At the MACE-MPA-0 (machine-learned potential) level, HfZrTiGeO8 (space group I-4) (remark: doubtful: the cell and its end members may not have kept one structure) shows an enthalpy of mixing ΔH_mix from the I-4 end members HfZrTi2O8 and HfZrGe2O8 of -1.657 meV atom⁻¹.